{"compound": "amorphous In-Ga-Zn-O (In:Ga:Zn = 1:4:1)", "system": "O atom (bonded to 1 In and 2 Ga at 1.92 to 2.20 Å), no defects, quench #4", "method": "r2SCAN with semicore states", "remark": "such values missed their lab check; a learned potential made the glass", "¹⁷O NMR quadrupolar coupling parameter C_Q [MHz]": 3.30}
{"compound": "amorphous Ga-Zn mixed oxide with a molar Ga-to-Zn ratio of 1:2", "system": "O atom (bonded to 2 Ga and 1 Zn; 3.34 Å from the defect) at interstitial H (charge -1; as a hydroxyl; nearest metals Ga at 2.5 Å, Zn at 2.6 Å, Ga at 2.7 Å, Zn at 2.7 Å and Zn at 2.7 Å)", "method": "LAK on r2SCAN geometries", "remark": "such values missed their lab check; a learned potential made the glass; metals trap two of the electrons, and in HSE06 such forms are almost never as stable as charge +1; the sign means little, as η is near 1", "¹⁷O NMR quadrupolar coupling parameter C_Q [MHz]": 4.54}
{"compound": "amorphous In-Ga oxide (In:Ga = 2:1)", "system": "O atom (bonded to 3 In and 1 Ga; 2.84 Å from the defect) at an O vacancy holding two H (charge 0; as two H on metals; the missing O was bonded to 1 In and 2 Ga; nearest metals Ga at 2.0 Å, Ga at 2.1 Å, In at 2.4 Å, In at 2.9 Å and Ga at 3.6 Å)", "method": "r2SCAN meta-GGA", "remark": "such values missed their lab check; a learned potential made the glass", "¹⁷O NMR quadrupolar coupling parameter C_Q [MHz]": 1.49, "EFG asymmetry parameter η": 0.43}
{"compound": "amorphous In-Ga oxide (In:Ga = 1:1)", "system": "O atom (bonded to 3 In; 2.64 Å from the defect) at an O vacancy holding one H (charge -1; as H on metal; the missing O was bonded to 4 In; nearest metals In at 2.0 Å, In at 2.1 Å, In at 2.3 Å, In at 2.4 Å and In at 3.8 Å)", "method": "LAK on r2SCAN geometries", "remark": "such values missed their lab check; a learned potential made the glass; it may ionize in a larger cell; metals trap two of the electrons, and in HSE06 such forms are almost never as stable as charge +1", "¹⁷O NMR quadrupolar coupling parameter C_Q [MHz]": 2.68}
{"compound": "amorphous In-Ga-Zn-O (In:Ga:Zn = 2:1:3)", "system": "O atom (bonded to 1 In and 3 Zn at 1.94 to 2.13 Å), no defects, quench #6", "method": "LAK on r2SCAN geometries", "remark": "such values missed their lab check; a learned potential made the glass", "¹⁷O NMR quadrupolar coupling parameter C_Q [MHz]": 1.45}
{"compound": "amorphous In-Ga mixed oxide with a molar In-to-Ga ratio of 1:2", "system": "O atom (bonded to 2 In and 2 Ga; to 1 In and 2 Ga without the defect; 2.49 Å from the defect) at an O vacancy holding one H (charge -1; as H on metal; the missing O was bonded to 2 In and 1 Ga; nearest metals In at 1.9 Å, In at 1.9 Å, Ga at 1.9 Å, In at 3.3 Å and Ga at 3.5 Å)", "method": "HSE06 on r2SCAN geometries", "remark": "such values missed their lab check; a learned potential made the glass; metals trap two of the electrons, and in HSE06 such forms are almost never as stable as charge +1", "¹⁷O NMR quadrupolar coupling parameter C_Q [MHz]": 1.72}
{"compound": "amorphous Ga-Zn mixed oxide with a molar Ga-to-Zn ratio of 1:1", "system": "O atom (bonded to 1 Ga and 3 Zn; 2.68 Å from the defect) at interstitial H (charge -1; as H on metal; nearest metals Zn at 1.6 Å, Zn at 1.7 Å, Ga at 2.8 Å, Ga at 3.3 Å and Zn at 3.4 Å)", "method": "HSE06 on r2SCAN geometries", "remark": "such values missed their lab check; a learned potential made the glass; usually not the lowest form at this charge; includes a lasting rearrangement of the glass", "¹⁷O NMR quadrupolar coupling parameter C_Q [MHz]": -2.66}
{"compound": "amorphous In-Zn oxide (In:Zn = 5:1)", "system": "O atom (neighbours Zn at 2.00 Å (which has 4 O), In at 2.03 Å (5 O), In at 2.23 Å (6 O), In at 2.39 Å (6 O); 2.11 Å from the defect) at an O vacancy (charge +2; the missing O was bonded to 4 In; nearest metals In at 1.8 Å, In at 2.4 Å, In at 2.9 Å, In at 3.0 Å and Zn at 3.2 Å)", "method": "r2SCAN meta-GGA", "remark": "such values missed their lab check; a learned potential made the glass", "¹⁷O NMR quadrupolar coupling parameter C_Q [MHz]": -1.65, "EFG asymmetry parameter η": 0.19}